Computed values

Ac4Cd4As3PO4 in I4mm, No. 107 | rSCAN (remark: doubtful: it includes the strain energy of another functional's geometry) | energy of mixing from AcCdPO and AcCdAsO in the P4/nmm structure: 0.990 meV/atom